First-principles data

Within r2SCAN+rVV10, La2IrS (R-3m) is found to have a mean Bader basin volume (La) of 21.8 Å³, a mean Bader basin volume (Ir) of 31.4 Å³ and a mean Bader basin volume (S) of 29.4 Å³.
ScAc2K3S6 (C2/m) was studied in r2SCAN+rVV10, where its electron mass (along b) equals 0.62 m_e, its electron mass (at 10° from [101]) equals 0.69 m_e and its electron mass (at 7° from [10−1]) equals 1.1 m_e.
Within r2SCAN meta-GGA, Pd2MgF8 (C2/m) is found to have a mean spins with what they induce (Pd) of 1 μB.
AuPdZr2 (P4/mmm) was studied in r2SCAN meta-GGA, where its interband ε2 (3 eV) equals 6.7 and its interband ε2 (5 eV) equals 6.5.
Cu5Pd5Ca2 (Pmmm) was studied in r2SCAN meta-GGA, where its absorption of a small sphere in water (400 to 700 nm) equals 20 μm²/μm³ and its absorption of a small sphere in water (700 to 1350 nm) equals 6.3 μm²/μm³.
Ba4As2I (R-3m) was studied in r2SCAN+rVV10, where its plasma frequency equals 1.21 eV, its rms Fermi velocity equals 3.28 ×10⁵ m/s, its resistivity times mean free path equals 114 ×10⁻¹⁶ Ω m², its lowest plasma frequency equals 0.26 eV, its highest plasma frequency equals 1.46 eV and its resistivity times mean free path along best axis equals 77.8 ×10⁻¹⁶ Ω m².
Mn2Rh4GaGe (R-3m) was studied in r2SCAN meta-GGA, where its states at the Fermi level equals 0.14 per eV per atom.
Ga2ZnPt2Sr (P-3m1) was studied in r2SCAN meta-GGA, where its elastic constant (C11) equals 178 GPa, its elastic constant (C12) equals 106 GPa, its elastic constant (C13) equals 48.4 GPa, its elastic constant (C33) equals 109 GPa, its elastic constant (C44) equals 19.7 GPa and its elastic constant (C14) equals 10.4 GPa.
Y4SiSbSe2 (P2/m) was studied in r2SCAN+rVV10, where its colour CIELAB (L*) equals 65, its colour CIELAB (a*) equals 1, its colour CIELAB (b*) equals 2 and its colour CIELAB (C*) equals 2.
Ta3Te2 (I4/mmm) was studied in r2SCAN+rVV10, where its plasma frequency equals 4.27 eV, its rms Fermi velocity equals 5.98 ×10⁵ m/s, its resistivity times mean free path equals 17.0 ×10⁻¹⁶ Ω m², its lowest plasma frequency equals 1.76 eV, its highest plasma frequency equals 5.08 eV and its resistivity times mean free path along best axis equals 12.3 ×10⁻¹⁶ Ω m².
Within r2SCAN meta-GGA, Ni4AlSi (C2/m) is found to have a width of hyperbolic range of 0.00 eV and a mean interband ε2 from 800 to 2500 nm of 20.
Within r2SCAN meta-GGA, ZnPtTi (Cmcm) is found to have a calculated band gap of 0.00 eV.